DFT results

With PBEsol, we obtain for the (11-20) surface of RuIr (P-6m2) (6.8 Å film) a density of states N(E) averaged over approximately E_F ± 0.2 eV of 1.457 states/eV per atom. With r²SCAN, we obtain for the Li2MnTeO6(100) surface (C2, no. 5) (slab thickness = 9.5 Å) an electron affinity of 5.60 eV. With r2SCAN+D3(BJ)-ATM, we obtain for the (110) surface of Ca2BiF (P21/c) (10.6 Å film) a surface energy γ of 0.77 J/m^2. With MS1, we obtain for a copper-for-rhodium substitution in NbRhCo2 (P4/mmm, no. 123) (1 in every 8 substituted) (remark: doubtful: it includes the strain energy of another functional's geometry) a substitution energy E_sub of 1.07 eV. Calculations on Cd2Pb3Sn3S8 (Pmm2) with r²SCAN yield a mean bond length at the Cd site for 6-fold coordination of 2.815 Å. Calculations on ordered Ba0.5Ca0.5 (P4/nmm, no. 129) with vdW-DF3-opt2 yield a density of states N(E) averaged over approximately E_F ± 0.2 eV of 1.247 states/eV per atom and an average Fermi velocity of 2.070 10⁵ m/s. Calculations on the ordered In1.5Al0.5O3(11-20) surface (P-6m2, no. 187) (slab thickness = 6.8 Å) with LDA yield an E_vac − E_VBM of 6.33 eV. Calculations on Sc2PdGa3 (P63/mmc) with PET-OMat-S (machine-learned potential) (remark: without LO-TO splitting) yield a highest phonon wavenumber at q = 0 (without LO–TO splitting) of 271 1/cm.